Cu2MgSiTe4 (Pmn21) was studied in r²SCAN, where its reciprocal of the direction-averaged inverse hole effective mass equals 0.359 m_0.
A neutral lithium interstitial in Zn2CdSeTe2 (C222) (relative to the pure elements, supercell of 24 atoms) was studied in HSE06 (remark: doubtful: it includes the strain energy of another functional's geometry), where its defect formation energy equals -0.07 eV.
Within PBEsol, the (100) surface of CaCu2GeS4 (I-42m) (5.8 Å film) is found to have an EA of 3.73 eV.
Within PBEsol, phosphorus substituting for oxygen (next to 1 Ga and 2 Ge) in α-Ga4GeO8 (1 out of 24) (remark: doubtful) is found to have a theoretical largest spacing between adjacent energy levels near the Fermi level of 0.750 eV.
The (100) facet of Fe10Si (C2/m) (film thickness 14.9 Å) was studied in r²SCAN, where its density of states within about 0.2 eV of the Fermi energy equals 0.604 states/eV per atom, its spin polarization near EF equals -40.78 % and its largest local magnetic moment (spin contribution) equals 3.163 μ_B.
Within PBEsol, the (11-20) surface of BiSF (P63mc) (6.0 Å film) is found to have a surface energy per unit area of 0.49 J/m².
Within r²SCAN, Pb2CN2Cl2 (C2/m) is found to have a formation energy of -0.64 eV per atom.
Within PBEsol, a neutral phosphorus antisite on the gallium site (site 3 of 6) in Ga6InP3Sb4 (Cm) (relative to the pure elements, supercell of 42 atoms) is found to have a defect formation energy of 1.85 eV.
The (110) facet of BiCaO2I (Cmcm) (film thickness 20.9 Å) was studied in LDA (remark: doubtful: it includes the strain energy of another functional's geometry), where its surface energy per unit area equals 0.89 J/m².
Within rVV10, a 2D form of beta-arsenic tritelluride (R-3m) (thickness of 2 layers) is found to have a VBM depth below vacuum of 4.94 eV.
A (110) film of CrTi2Te4 (about 7 Å thick (on the ordered crystal's own axes), with S for the outermost Te) was studied in PBEsol, where its average nearest-neighbor distance equals 2.478 angstrom, its thickness d from the bottommost to the topmost atom equals 5.737 angstrom and its nearest-neighbor distance between a substituted site and the rest of the film equals 2.348 angstrom.
Within PET-OMAD-S (machine-learned potential), SnYSi (Fdd2) is found to have a V/N of 23.4 Å³/atom.
Within r²SCAN, platinum substituting for nickel in half-Heusler NiTiSb (1 out of 8) is found to have a density of states within about 0.4 eV of the Fermi energy of 1.137 states/eV per atom.
Within PBEsol, the (010) surface of CdHgSe2 (Cm) (6.5 Å film) is found to have a VBM depth below vacuum of 5.43 eV.
Within r²SCAN, Pb3Sn2STe4 (Imm2) is found to have a formation energy of -0.43 eV per atom.
The (110) facet of B3 aluminum arsenide (film thickness 10.0 Å) was studied in PBEsol, where its surface energy per unit area equals 0.82 J/m².
Within r²SCAN, the (110) facet of Zn2PtCo (Fm-3m) (film thickness 6.2 Å) is found to have a workfunction of 4.75 eV.
Within PET-OMAD-S (machine-learned potential), the (110) facet of Mo5Ta4Ti (P4/mmm) (film thickness 9.0 Å) is found to have a surface energy per unit area of 2.75 J/m².
A neutral lanthanum-site vacancy (11-fold site) in Ti4La3LiO12 (Cm) (relative to the pure elements, supercell of 40 atoms) was studied in SevenNet-0 (machine-learned potential), where its defect formation energy equals 3.36 eV.
Zn2Sn4Cd2O7N (P1) (dopants close together) was studied in B3LYP (remark: doubtful: it includes the strain energy of another functional's geometry), where its E_int of the pair (< 0 for attraction) equals -0.661 eV.
Within HSE06, a neutral tin antisite on the germanium site (site 5 of 6) in Sn7Ge6Si3 (P3m1) (supercell size: 48 atoms) is found to have a density of states within about 0.4 eV of the Fermi energy of 0.098 states/eV per atom.
Within optB88-vdW, the (110) facet of Ti4Zr (I4/m) (film thickness 13.9 Å) is found to have a workfunction of 2.84 eV.
Within r2SCAN+SOC, a neutral platinum antisite on the silver site (next to 5 Ag and 7 Pt) in Ag5Pt7 (Pmm2) (supercell size: 36 atoms) is found to have a density of states within about 0.4 eV of the Fermi energy of 0.732 states/eV per atom.
Within PBEsol, the (100) facet of FeMn3 (I4/mmm) (film thickness 7.0 Å) (remark: doubtful) is found to have a surface energy per unit area of 3.45 J/m².